Simulation summary

NbAcBa2O6 [R-3] (element: O, temperature: 1200, vacancies: 2) was studied in PET-MAD, by classical dynamics (remark: an upper limit), where its log₁₀ D_tr of O (or upper bound) at 1200 K for a vacancy fraction of 2% on its sublattice (universal-potential MD) equals -6.68 cm²/s and its log₁₀ of the MD-simulated 1200 K O ionic conductivity σ (O vacancy fraction 2%, universal MLIP, may be an upper limit) equals -1.68 S/cm.